First-principles data

DFT (PBEsol) predicts that Hf2C [P4_2/mnm, no. 136] has a volume of 16.0 Å³ per atom.
r2SCAN meta-GGA gives rock-salt scandium monosulfide [Fm-3m, no. 225] (-2.25% strain along [001], no Poisson relaxation) a mean distance to the nearest neighbour of 2.546 Å, a shortest distance from Sc to its first shell of neighbours of 2.546 Å and a longest distance from Sc to its first shell of neighbours of 2.604 Å.
HSE06 hybrid DFT predicts that Ni9InSb2 [P-3m1, no. 164] has a volume of 12.5 Å³ per atom.
DFT (PBEsol) gives Sr2ScO3Cl [P4/nmm] (-3% uniaxial strain along [110]) a static dielectric constant of 27.9.
GW (G0W0@HSE06) predicts that Ba4PbO5 [I4, no. 79] ((001)-plane biaxial strain: +3%, cell clamped out of plane) has a calculated smallest direct gap of 4.189 eV.
DFT (PBEsol) predicts that LaScCS [R3m, no. 160] has a shear modulus (Hill average) of 48.17 GPa, a Young's modulus (Hill average) of 125.1 GPa, an elastic constant C11 of 149.5 GPa, an elastic constant C12 of 83.72 GPa, an elastic constant C13 of 68.80 GPa and an elastic constant C33 of 194.1 GPa.
DFT (PBEsol) predicts that Mg3Zn2Se5 [R-3m] has an electron effective mass of 0.23 electron masses.
r2SCAN meta-GGA predicts that CsGaS2 [R-3m, no. 166] (constrained to the CsScS2 lattice) has a lowest optical phonon at the zone centre (negative if imaginary) of 46.10 cm⁻¹, a mean electronic relative permittivity of 5.851 and a long-wavelength refractive index (mean over directions) of 2.419.
PBEsol+D3(BJ) predicts that pyrochlore lutetium pyrogermanate has a calculated smallest direct gap of 3.711 eV.
r2SCAN meta-GGA predicts that Ga6P2As3Sb [P-4m2, no. 115] ((001)-plane biaxial strain: +3%, cell clamped out of plane) has a lowest optical phonon at the zone centre (negative if imaginary) of 52.15 cm⁻¹.
r2SCAN meta-GGA predicts that BaCu3O4 [Cmmm, no. 65] (under biaxial strain of +2% in the (010) plane) has a lowest optical phonon at the zone centre (negative if imaginary) of 100.4 cm⁻¹.
r2SCAN0 gives Sc2InN3 [P-3m1, no. 164] a calculated band gap of 3.11 eV.